formula, space group, system, functional, remark, result, measured
monoclinic Ca₃Al₂Sb₄, No. 15, -, DFT (r2SCAN), -, E_form -0.83 eV/atom, -
tolovkite (IrSbS), -, -, QSGW, -, lowest direct quasiparticle bandgap at the QSGW level 2.34 eV, -
monoclinic LaGdTi₂O₇, No. 4, temperature: 300, Boltzmann equation in r2SCAN+U, -, "average frequency-normalised phonon broadening at 300 K at the r2SCAN+U level 2.7 %; relative contribution of phonon coherences to the lattice thermal conductivity at 300 K (BTE, r2SCAN+U) 24.77 %", -
tetragonal NaInTe₂, No. 122, -, r2SCAN+rVV10, -, calculated density 4.39 g/cc; decomposition energy ΔEd (compound minus competing phases) 23 meV atom⁻¹; cohesive energy Ec 2.90 eV/atom, -
chalcopyrite CdSnAs₂ (110), -, -, r2SCAN+rVV10, -, E_surf 0.68 J/m2, -
orthorhombic ThPo₂Te₃, No. 63, -, r2SCAN+D4, -, calculated density 7.19 g/cc; decomposition energy ΔEd (compound minus competing phases) 170 meV atom⁻¹; density of states at the Fermi level 0.04 per eV per atom, -
monoclinic AlRhO₃, No. 12, -, "r2SCAN, at 300 K with vibrations", -, phonon-corrected volume V at 300 K from the r2SCAN meta-GGA 10.64 Å^3/atom, -
tetragonal Zn₄Ga₂Te₅, No. 141, -, hybrid DFT (HSE06), -, calculated band gap 0.63 eV, -
rhombohedral TlSbSe₂, No. 166, -, hybrid DFT (HSE06), -, calculated minimum vertical gap between the valence and conduction bands 0.08 eV, "TlSbSe2 (monoclinic, P21): band gap = 0.82 eV (single crystal)"
monoclinic Ag₂ZnSiO₄, No. 7, -, DFT (r2SCAN), -, net magnetic moment μ 0.00 Bohr magnetons per atom, -
orthorhombic MnPtGe, No. 62, "wavelength: 633, thickness: 10", "r2SCAN, from the optical spectrum", -, Drude plasma frequency 3.00 eV, -
rhombohedral ordered Sn₀.₂Ge₀.₈Te, No. 160, -, r2SCAN+rVV10, -, shear modulus 26 GPa; modulus of elasticity 63 GPa, -
Hg6Cd2ZrTi7O24, R3, -, r2SCANh, -, net magnetic moment μ 0.00 Bohr magnetons per atom, -
tetragonal GaSe, No. 140, -, r2SCAN with independent particles and HSE06's gap, -, polarization-dependent absorption edge shift 0.59 eV; electronic contribution to the relative permittivity at the independent-particle level 9.97; maximum theoretical power conversion efficiency (PCE) of a solar absorber layer 500 nm thick 4.4 %; optical absorption coefficient α at 589 nm 1.50 per μm, "GaSe (phase not stated): electronic permittivity = 7 (single crystal, optical dielectric constant)"
monoclinic SrZnTaN₃, No. 9, -, DFT (r2SCAN), -, ε∞ (r2SCAN) 5.57, -
monoclinic NiAlO₂, No. 11, -, r2SCAN+U, -, calculated minimum vertical gap between the valence and conduction bands 1.14 eV, -
Pb4MgSeS4, I4/m, "gap: HSE06, wavelength: 589, thickness: 500", "r2SCAN+rVV10 with independent particles and HSE06's gap, at long wavelengths", -, long-wavelength refractive index (IPA) 3.34; static birefringence Δn (IPA) 0.020, -
HfTa5C5, C2/m, -, DFT (r2SCAN), -, net magnetic moment μ 0.00 Bohr magnetons per atom, -
triclinic CsRbAgTaTe₄, No. 2, -, r2SCAN+rVV10, -, calculated density 5.50 g/cc; decomposition energy ΔEd (compound minus competing phases) 29 meV atom⁻¹; cohesive energy Ec 3.64 eV/atom, -
tetragonal Sc₃C₄, No. 87, -, DFT (r2SCAN), -, net magnetic moment μ 0.00 Bohr magnetons per atom, -
zinc-blende CdTe, -, temperature: 300, r2SCAN+rVV10, -, "max. principal κL (300 K, BTE, r2SCAN) 5.58 W m-1 K-1; average LTC at 300 K excluding isotope scattering, from r2SCAN Boltzmann transport calculations 5.72 W m-1 K-1; four-phonon contribution to the total scattering rate of heat-carrying phonons at 300 K (dispersion-corrected r2SCAN) 35 %; phonon mean free path at 50% cumulative lattice thermal conductivity at 300 K (BTE, r2SCAN) 158.0 nm; lattice thermal conductivity κa at 300 K from r2SCAN BTE calculations 5.58 W m-1 K-1; BTE-calculated b-direction phonon thermal conductivity κph at 300 K in r2SCAN 5.58 W m-1 K-1", thermal conductivity = 0.06 W/(cm K) (zincblende)
rhombohedral CsFeF₆ (415̄0), No. 148, -, DFT (r2SCAN), perhaps lowered by a distortion, E_surf 0.11 J/m2, -
triclinic CuAgAsP₃, No. 2, -, r2SCAN+rVV10, -, volume 18.0 Å^3/atom, -
orthorhombic MgCuSn, No. 62, -, DFT (r2SCAN), -, a* minus b* in the CIE L*a*b* colour space 11, -